* adsorbate-free Ru(0001), Cl atom (in Cl3W; bonded to W, and to Ru of the surface; one of 2 alike) of reacted WCl5 (split into Cl3W (on Ru) and 2 × Cl (on Ru)), adsorption density 0.99 nm⁻²: RPBE ΔSCF on r²SCAN+rVV10 geometries (remark: its lab check passed, but had no case like this; other products may be lower) Fermi-referenced Cl 2p3/2 XPS binding energy calibrated to a single measured peak 198.69 eV
* amorphous SiO2 with 4.1 OH groups/nm², Cl atom (bonded to Ga; one of 3 alike) of intact adsorbed GaCl3, adsorption density 0.69 nm⁻²: PBEsol ΔSCF on r²SCAN+rVV10 geometries (remark: its lab check passed, but had no case like this; one small patch, and a learned potential made the glass; the surface is metastable, as it has a lower form) Cl 2p3/2 core ionization energy (relative to the vacuum level of the surface with no adsorbate, calibrated using one experimental peak) 204.67 eV